Computed values

Si (Fd-3m, #227), Mn dopant on the Si lattice site at the positive (interstitial) Frank partial, Burgers vector 1/3⟨111⟩, line along ⟨110⟩, fault plane (111), core structure: 5/7 ring, with every atom fourfold, one defect per 15.4 Å of line
functional: dielectric-dependent r2SCAN hybrid on r2SCAN geometries
remark: the same calculation in r2SCAN missed its lab check
binding energy to the dislocation (positive if they attract, charge 0): 1.97 eV

SiC (P63mc, #186), Si-site W at the Si-core 30° partial (Shockley type, basal plane), 4H polytype, Burgers vector 1/3⟨1-100⟩, line along ⟨11-20⟩, glide plane (0001), core structure: glide set, with its core atoms paired along the line, one defect per 12.3 Å of line
functional: HSE06 on r2SCAN geometries
remark: the same calculation in r2SCAN missed its lab check in Si
binding energy to the dislocation (positive if they attract, charge +1): 0.85 eV
binding energy to the dislocation (positive if they attract, charge +2): 0.60 eV
binding energy to the dislocation (positive if they attract, charge 0): 0.79 eV

Ta (Im-3m, #229), Co_Ta at a ⟨100⟩-type edge dislocation, ⟨100⟩(011) slip system, dislocation line along ⟨011⟩, one defect every 9.3 Å along the dislocation
functional: PBEsol
remark: the same calculation in r2SCAN missed its lab check
binding energy to the dislocation (positive if they attract): 1.79 eV